First-principles data

As-site-doped GaAs (F-43m) with 3.4×10²⁰ O atoms per cm³ (1.56% of that sublattice), regularly spaced neutral dopants, constrained to the pristine r2SCAN cell, no SO coupling / LAK on r²SCAN geometries (remark: not checked against measurements; the conduction band edge is ill-defined) / shift on doping of the lowest level into which the conduction band edge splits: -0.979 eV / spectral weight of the lowest level into which the conduction band edge splits: 22 % / shift on doping of the second-lowest level into which the conduction band edge splits: 0.121 eV / spectral weight of the second-lowest level into which the conduction band edge splits: 67 %
boron-doped 4H-SiC (P6_3mc) containing 1.3×10²¹ cm⁻³ of substitutional B_C (2.78% of that sublattice), neutral dopant in a periodic supercell, quasi-cubic site with 4 Si neighbors, undoped r2SCAN lattice parameters, 3m site symmetry, without SOC / DFT-r2SCAN (remark: not checked against measurements; another form is close in energy, and other methods may prefer it; its carriers are neither clearly free nor bound) / shift on doping of the lowest level into which the conduction band edge splits (minority spin): 0.067 eV / spectral weight of the lowest level into which the conduction band edge splits (minority spin): 85 % / shift on doping of the second-lowest level into which the conduction band edge splits (minority spin): 0.225 eV / spectral weight of the second-lowest level into which the conduction band edge splits (minority spin): 14 %